Computed values

Within r2SCAN+rVV10, orthorhombic WNb2ZrSe8 (No. 25) is found to have a volume of 22.7 Å³ per atom.

Within r²SCAN, rhombohedral Sn2Se3 (No. 166) (remark: doubtful: it includes the strain energy of another functional's geometry) is found to have a formation energy of -0.40 eV per atom.

orthorhombic CrTiHf2N4 (No. 74) (ordered Imma structure with 46% unlike-atom pairs) was studied in HSE06, where its computed band gap equals 0.00 eV.

ZrTa3C4 (C2/m) was studied in WC (remark: doubtful: it includes the strain energy of another functional's geometry), where its formation energy equals -0.78 eV per atom.